DFT results

Compound & Space group & Theory & Remark & Energy of mixing from ZrTiO4 and HfTiO4 in the Pc structure [meV/atom] \\
\hline
Ti$_{2}$ZrHfO$_{8}$ & P1 & HSEsol & doubtful: it includes the strain energy of another functional's geometry & 0.190 \\